Calculated properties

orthorhombic ordered Sc0.5Al0.5N (No. 26), ordering with Pm symmetry, 67% of pairs unlike / HSE (remark: doubtful: it includes the strain energy of another functional's geometry) / ΔE relative to the P3m1 configuration -55.51 meV per atom
orthorhombic ordered ZnSe0.5Te0.5 (No. 31), ordering with Pm symmetry, 50% of pairs unlike / Stillinger-Weber (force field) / ΔE relative to the P3m1 configuration -5.727 meV per atom
ZrNbN2 (P-3m1) / optB86b-vdW (remark: doubtful: it includes the strain energy of another functional's geometry) / ΔE relative to the P3m1 configuration 5.628 meV per atom
trigonal ordered WS1.5Se0.5 (No. 164) / MACE-MPA-0+D3(BJ) (machine-learned potential) / ΔE relative to the P3m1 configuration 0.344 meV per atom
WSSe (P-6m2) / PET-OMAD-S (machine-learned potential) (remark: doubtful: it includes the strain energy of another functional's geometry) / ΔE relative to the P3m1 configuration 1.530 meV per atom